## Pd6ZnBi in P4/mmm, neutral Zn vacancy, 32-atom cell, from the pure elements
r2SCAN+SOC results
remark: doubtful: it includes the strain energy of another functional's geometry
ΔE_f: 2.76 eV

## SrMg6Al2 in P4/mmm, neutral Mg vacancy (site 1 of 3), 72-atom cell, from the pure elements
MACE-MPA-0 (machine-learned potential) results
ΔE_f: 1.00 eV

## NbCoAs in Pnma, neutral Nb vacancy, 24-atom cell, from the pure elements
SevenNet-0 (machine-learned potential) results
ΔE_f: 0.70 eV

## CoRuSi₃V in R3m, neutral Ru-on-Co antisite defect, pure-element reservoirs, 24-atom supercell
MS1 results
remark: doubtful: it includes the strain energy of another functional's geometry
ΔE_f: 0.42 eV

## InLaPd in P31m, neutral Pd-on-La antisite defect, pure-element reservoirs, 27-atom supercell
PET-OMat-S (machine-learned potential) results
ΔE_f: 1.80 eV

## GaMoO₄ in I4₁md, neutral H interstitial, pure-element reservoirs, 36-atom supercell
HSE06 hybrid DFT results
remark: doubtful: it includes the strain energy of another functional's geometry
ΔE_f: -0.28 eV

## S₄Se₃TeZn₈ in P3m1, neutral missing S atom (site 3 of 4), pure-element reservoirs, 48-atom supercell
GGA-PBEsol results
ΔE_f: 3.77 eV

## MnPPd in P31m, neutral missing P atom (9-fold site), pure-element reservoirs, 27-atom supercell
BLYP results
remark: doubtful: it includes the strain energy of another functional's geometry
ΔE_f: 2.22 eV